TlGeBr3 (Pna21) was studied in r2SCAN+rVV10, where its ΔHf equals -0.74 eV atom⁻¹. CaMn6O10 (C2) was studied in PBE+U, where its ΔHf equals -2.06 eV atom⁻¹. Within r2SCAN+rVV10, tetragonal LaOCl (P4/nmm) is found to have a ΔHf of -3.58 eV atom⁻¹. Experiment gives LaOCl (P4/nmm) a formation enthalpy of -243.9 kcal/mol (298 K). Pd2I3Cl (Pc) was studied in rev-vdW-DF2, where its ΔHf equals -0.31 eV atom⁻¹. K3Ac2Te4I (P21/m) was studied in r2SCAN+rVV10, where its ΔHf equals -1.66 eV atom⁻¹. Within r2SCAN meta-GGA, BaRhO3 (P63/mmc) is found to have a ΔHf of -1.86 eV atom⁻¹. LiCoF6 (R-3) was studied in r2SCAN+U, where its ΔHf equals -1.89 eV atom⁻¹. Within r2SCAN meta-GGA, KAuO2 (I41/a) is found to have a ΔHf of -0.83 eV atom⁻¹. VO (Cm) was studied in r2SCAN+U, where its ΔHf equals -2.09 eV atom⁻¹. In the lab, VO (face-centred cubic, Fm-3m) shows a formation enthalpy of -431.8 kJ/mol (298 K). Within HSE06 hybrid DFT, NaP2ON3 (P1) is found to have a ΔHf of -0.96 eV atom⁻¹. Within r2SCAN+rVV10, CaBe2(BO3)2 (R-3) is found to have a ΔHf of -2.87 eV atom⁻¹. Within r2SCAN+U, BiFeO3 (P41) is found to have a ΔHf of -1.53 eV atom⁻¹. LiLuMgAg (F-43m) was studied in r2SCAN meta-GGA, where its ΔHf equals 0.00 eV atom⁻¹. Within r2SCAN meta-GGA, BaAlBO4 (P3c1) is found to have a ΔHf of -3.08 eV atom⁻¹. Within r2SCAN meta-GGA, NaBaOs2O6 (P4/mmm) is found to have a ΔHf of -1.63 eV atom⁻¹. Within r2SCAN+rVV10, CaPb2Br6 (R-3m) is found to have a ΔHf of -1.44 eV atom⁻¹. Within DFT (PBE), CeNi2Sb2 (P4/nmm) is found to have a ΔHf of -0.62 eV atom⁻¹. W3BC (Cmcm) was studied in r2SCAN meta-GGA, where its ΔHf equals -0.15 eV atom⁻¹. Within r2SCAN+rVV10, Sr(OH)2·H2O (Pm) is found to have a ΔHf of -1.65 eV atom⁻¹. As measured, Sr(OH)2(H2O) (Pmc21) has a formation enthalpy of -302.3 kcal/mol (298 K). Within r2SCAN meta-GGA, Be4Ti2N5 (R-3m) is found to have a ΔHf of -1.34 eV atom⁻¹. Cs2Nb3Tc3S6 (Pm) was studied in r2SCAN meta-GGA, where its ΔHf equals -1.09 eV atom⁻¹. Within r2SCAN meta-GGA, Hf5Si3B (P63/mcm) is found to have a ΔHf of -0.81 eV atom⁻¹. Within r2SCAN meta-GGA, RhPdCd2H2 (P4/mmm) is found to have a ΔHf of -0.20 eV atom⁻¹. CoB (P6/mmm) was studied in r2SCAN meta-GGA, where its ΔHf equals 0.00 eV atom⁻¹. Within r2SCANh, KBa2InO4 (I-42m) is found to have a ΔHf of -2.09 eV atom⁻¹. Within r2SCAN meta-GGA, Mg3(SO4)2(TeO3) (P1) is found to have a ΔHf of -2.00 eV atom⁻¹. Within r2SCAN meta-GGA, RuRh6B3 (P63mc) is found to have a ΔHf of -0.24 eV atom⁻¹. Within r2SCAN+D4, As2O3 (Fmm2) is found to have a ΔHf of -1.20 eV atom⁻¹. In the lab, As2O3 (monoclinic, P21/c) shows a formation enthalpy of -664 kJ/mol (298.15 K). Within LAK, Cs2P3 (Fmmm) is found to have a ΔHf of -0.62 eV atom⁻¹. Cu(NO3)2 (Cmce) was studied in r2SCAN+rVV10, where its ΔHf equals -0.36 eV atom⁻¹. When Cu(NO3)2 (phase not stated) is measured, the formation enthalpy is -303 kJ/mol (298 K). Y2Rh3Sn5 (Ibam) was studied in r2SCAN meta-GGA, where its ΔHf equals -0.68 eV atom⁻¹. Rb2Al2H3 (C2/m) was studied in r2SCAN meta-GGA, where its ΔHf equals -0.18 eV atom⁻¹.